DFT results

We ran r²SCAN+SOC on the (0 1 0) surface of Ca3Zn2As4 (C2/m, monoclinic) (6.2 Å thin film) and found that its ionization potential is 3.52 eV.

When the (11-20) surface of CdInAsS (R3m, rhombohedral) (6.3 Å thin film) is calculated with r2SCAN, the surface energy is 0.53 J/m2.